Formula  Symmetry  System  experiment  Method  Remark  Result
Sn<sub>7</sub>TiO<sub>16</sub>  Immm, orthorhombic  -  -  r2SCAN with the gap of HSE06, with independent particles  -  highest principal long-wave refractive index 2.06; energy of the single oscillator that stands for its dispersion 8.9 eV
CoCrO3  R3c  -  -  DFT (r2SCAN)  -  volume 9.1 Å³/atom
VTa<sub>3</sub>Sr<sub>4</sub>O<sub>12</sub>  R-3, rhombohedral  -  -  r2SCAN, for the best-conducting or the mean polarisation  above a zero of ε1 at 0.71 eV that is too damped to count  energy of the lowest plasmon for the best-conducting or the mean polarisation 1.85 eV
Rb2PbO3  C2/m  -  -  DFT (r2SCAN)  -  net magnetic moment 0.00 μB/atom
TiRhPt6BeSi  Cmmm  -  -  DFT (r2SCAN)  -  volume 14.3 Å³/atom
NiHf<sub>4</sub>Si  P4/mcc, tetragonal  -  -  DFT (r2SCAN)  -  shear modulus 53 GPa; Young's modulus 140 GPa
Cs<sub>5</sub>ScWO<sub>10</sub>B<sub>2</sub>  P2<sub>1</sub>, monoclinic  -  -  DFT (r2SCAN)  -  bulk modulus 16 GPa
HgCd(CO3)2  R-3  wavelength: 248, thickness: 2000, diameter: 50, bias: 3, gap: HSE06, bands: semilocal  -  a photodiode's simulation (drift-diffusion, with HSE06's gap and AMSET on r2SCAN's bands)  -  photodiode bandwidth 0.56 GHz; quantum efficiency at 248 nm 100 %; bandwidth-efficiency product 0.56 GHz; saturation current density 46.7 A/cm²
ZrScN<sub>2</sub>  P6<sub>3</sub>/mmc, hexagonal  -  -  DFT (r2SCAN)  -  volume 11.7 Å³/atom
Ti4VC4  C2/m  spin-orbit: if heavy  -  isotropic Eliashberg theory in r2SCAN  -  superconducting temperature by isotropic Eliashberg theory in r2SCAN, with any correction for spin-orbit coupling 0.0 K
SrSc<sub>2</sub>O<sub>4</sub> (strontium scandate)  Cmcm, orthorhombic  (130) surface  -  DFT (r2SCAN)  -  ionization energy 4.66 eV
CuCl<sub>2</sub> (copper(II) chloride)  Pnnm, orthorhombic  -  CuCl2 (C2/m): cohesive energy = 2.85 eV per atom (heats of formation); CuCl2 (tolbachite, C2/m): density = 3.4 g/cm³  DFT (r2SCAN)  -  density 3.30 g/cm³; energy above competing phases 6 meV/atom; cohesive energy 2.91 eV/atom
RhGa<sub>2</sub>ScO<sub>6</sub>  Cm, monoclinic  (40-1) surface  -  DFT (r2SCAN)  -  surface energy 1.58 J/m2
Cu<sub>8</sub>Ba<sub>7</sub>K<sub>8</sub>O<sub>15</sub>  Pm, monoclinic  -  -  r2SCAN+U  -  bulk modulus 53 GPa
GaSc<sub>3</sub>C  Pm-3m, cubic  -  -  DFT (r2SCAN)  -  volume 17.8 Å³/atom
Li12Ca2La2Te3  P4/nmm  -  -  DFT (PBEsol)  -  shear modulus 13 GPa; Young's modulus 34 GPa